Simulation summary

SnS containing 10^18.25 Na atoms/cm³, grown at 300 °C and anion richness 1 (0 = anion-poor, 1 = anion-rich) / HSE (33% exact exchange) defect energies in mass action / log₁₀(p/cm⁻³) 18.34 / dopant chemical potential relative to saturation -0.167 eV
SnSe, doped with 10^18.35 cm⁻³ Na, grown at 330 °C with anion share 1 / our DFT code (r2SCAN) / log₁₀(p/cm⁻³) 19.49 / log₁₀ of the solute saturation concentration in cm⁻³ 20.01 / dopant chemical potential relative to saturation -0.291 eV
WSe2 containing 10^19 Nb atoms/cm³, grown at 740 °C and anion richness 0.7 (0 = anion-poor, 1 = anion-rich) / HSE06 defect energies with mass action / log₁₀(p/cm⁻³) 18.17 / log₁₀ of the solute saturation concentration in cm⁻³ 20.75 / dopant chemical potential relative to saturation -0.808 eV
Ge with 25% Si, doped with 10^20.37 cm⁻³ In, grown at 425 °C / HSE (25% exact exchange in Si, 33% in Ge) defect energies with mass action / log₁₀(p/cm⁻³) 20.37 / dopant chemical potential relative to saturation 0.887 eV
4H-SiC, doped with 10^18.3 cm⁻³ Al, grown at 2200 °C with anion share 1 and 10^−1 bar of hydrogen / our DFT code (r2SCAN) (remark: hydrogen from H2 or its compound with the anion, whichever gives it the lower chemical potential) / log₁₀(p/cm⁻³) 17.67 / thermal ionisation energy of the acceptor 0.160 eV / compensating charge density (log10 of the value in cm⁻³) 13.88 / dopant chemical potential relative to saturation -1.84 eV
GaSe containing 10^17.5 Be atoms/cm³, grown at 900 °C and anion richness 0.7 (0 = anion-poor, 1 = anion-rich) / VASP (PBEsol with hybrid band edges) / log₁₀(p/cm⁻³) 13.21 / log₁₀ of the solute saturation concentration in cm⁻³ 18.05 / dopant chemical potential relative to saturation -0.222 eV
GaAs containing 10^18.1 Be atoms/cm³, grown at 600 °C and anion richness 0.5 (0 = anion-poor, 1 = anion-rich) / our DFT code (r2SCAN) / log₁₀(p/cm⁻³) 18.08 / dopant chemical potential relative to saturation -0.859 eV
as-grown Ge:Ga (Ga concentration 10^19.95 cm⁻³, growth at 600 °C) / VASP (PBEsol with hybrid band edges) / log₁₀(p/cm⁻³) 19.95 / thermal ionisation energy of the acceptor 0.00817 eV / dopant chemical potential relative to saturation -0.238 eV
BP, doped with 10^20.37 cm⁻³ Be, grown at 1100 °C with anion share 1 / VASP (PBEsol) / log₁₀(p/cm⁻³) 20.37 / thermal ionisation energy of the acceptor 0.0710 eV / log₁₀ of the solute saturation concentration in cm⁻³ 18.76 / dopant chemical potential relative to saturation 0.777 eV
GaP containing 10^16.72 Zn atoms/cm³, grown at 1000 °C and anion richness 0.48 (0 = anion-poor, 1 = anion-rich) / VASP (PBEsol with hybrid band edges) / log₁₀(p/cm⁻³) 16.70 / thermal ionisation energy of the acceptor 0.0451 eV / dopant chemical potential relative to saturation -1.44 eV
MoS2 with 50% WS2, doped with 10^19.5 cm⁻³ Nb, grown at 925 °C with anion share 0.95 and 10^−3.5 bar of hydrogen, annealed at 425 °C / VASP (PBEsol with hybrid band edges) (remark: hydrogen from H2 or its compound with the anion, whichever gives it the lower chemical potential) / log₁₀(p/cm⁻³) 18.29 / log₁₀ of the solute saturation concentration in cm⁻³ 20.45 / dopant chemical potential relative to saturation -0.584 eV
GaAs, doped with 10^18 cm⁻³ Zn, grown at 520 °C with anion share 0.5 / HSE (33% exact exchange) defect energies in mass action / log₁₀(p/cm⁻³) 17.92 / log₁₀ of the solute saturation concentration in cm⁻³ 19.26 / dopant chemical potential relative to saturation -0.408 eV
CdTe, doped with 10^19.2 cm⁻³ As and 10^17 cm⁻³ Cl, grown at 1000 °C with anion share 0.3 / VASP (PBEsol with hybrid band edges) / log₁₀(p/cm⁻³) 18.23 / thermal ionisation energy of the acceptor 0.0729 eV / log₁₀ of the solute saturation concentration in cm⁻³ 19.14 / dopant chemical potential relative to saturation 0.0269 eV
WS2, doped with 10^19.8 cm⁻³ Ta, grown at 1100 °C with anion share 0.3 / our DFT code (r2SCAN) / log₁₀(p/cm⁻³) 19.80 / dopant chemical potential relative to saturation -0.664 eV
InSe containing 10^17.45 Cd atoms/cm³, grown at 650 °C and anion richness 1 (0 = anion-poor, 1 = anion-rich) / our DFT code (r2SCAN) / log₁₀(p/cm⁻³) 17.33 / thermal ionisation energy of the acceptor 0.0587 eV / log₁₀ of the solute saturation concentration in cm⁻³ 17.59 / dopant chemical potential relative to saturation -0.0287 eV
MoS2 containing 10^19 Nb atoms/cm³, grown at 700 °C and anion richness 0.7 (0 = anion-poor, 1 = anion-rich) / VASP (PBEsol with hybrid band edges) / log₁₀(p/cm⁻³) 17.83 / dopant chemical potential relative to saturation -0.471 eV
CuI containing 10^16 Li atoms/cm³, grown at 225 °C and anion richness 0.7 (0 = anion-poor, 1 = anion-rich) / HSE (33% exact exchange) defect energies in mass action / log₁₀(p/cm⁻³) 19.62 / dopant chemical potential relative to saturation -0.428 eV
GaAs, doped with 10^18.1 cm⁻³ Mg, grown at 800 °C with anion share 0.7 and 10^−4 bar of hydrogen, annealed at 600 °C / our DFT code (r2SCAN) / log₁₀(p/cm⁻³) 18.07 / compensating charge density (log10 of the value in cm⁻³) 13.54 / dopant chemical potential relative to saturation -0.602 eV
magnesium-doped GaP containing 20 mol% InP, with a dopant concentration of 10^17 cm⁻³, after growth in 10^−1 bar of hydrogen at 850 °C and anion share 1 followed by annealing at 550 °C / VASP (PBEsol) / log₁₀(p/cm⁻³) 16.95 / thermal ionisation energy of the acceptor 0.0380 eV / compensating charge density (log10 of the value in cm⁻³) 15.81 / dopant chemical potential relative to saturation -0.164 eV
CuInSe2 with 17% CuInS2, doped with 10^15 cm⁻³ Na, grown at 350 °C with anion share 1 and copper share 0.75 / VASP (PBEsol) / log₁₀(p/cm⁻³) 20.66 / compensating charge density (log10 of the value in cm⁻³) 17.73 / dopant chemical potential relative to saturation -0.254 eV
GaP, doped with 10^19.5 cm⁻³ Mg, grown at 1000 °C with anion share 0.55 / VASP (PBEsol with hybrid band edges) / log₁₀(p/cm⁻³) 18.72 / thermal ionisation energy of the acceptor 0.0392 eV / dopant chemical potential relative to saturation 0.313 eV
Si, doped with 10^20.11 cm⁻³ Ga, grown at 1200 °C / VASP (PBEsol with hybrid band edges) / log₁₀(p/cm⁻³) 20.11 / compensating charge density (log10 of the value in cm⁻³) 16.72 / log₁₀ of the solute saturation concentration in cm⁻³ 20.04 / dopant chemical potential relative to saturation 0.0396 eV
MoSe2, doped with 10^20.6 cm⁻³ Ta, grown at 1100 °C with anion share 0.8 / our DFT code (r2SCAN) / log₁₀(p/cm⁻³) 20.60 / thermal ionisation energy of the acceptor 0.0895 eV / log₁₀ of the solute saturation concentration in cm⁻³ 20.96 / dopant chemical potential relative to saturation -0.243 eV
SnO containing 10^19.3 Na atoms/cm³, grown at 650 °C and anion richness 1 (0 = anion-poor, 1 = anion-rich) / our DFT code (r2SCAN) / log₁₀(p/cm⁻³) 19.47 / compensating charge density (log10 of the value in cm⁻³) 13.27 / log₁₀ of the solute saturation concentration in cm⁻³ 20.04 / dopant chemical potential relative to saturation -0.226 eV